First-principles data

Calculations on C on O's site next to Ge on Al's site in α-Al2O3 in R-3c (charge +1, C1 symmetry) with RPBE at r²SCAN's lattice yield a C–Ge bond length at the defect of 1.858 Å.